* witherite (BaCO3) (space group Pnma), Na on Ba's site, in the growth that favours it most: r2SCAN with HSE06 band edges (remark: further charges may be stable) energy of defect formation with the Fermi level at the gap centre -0.25 eV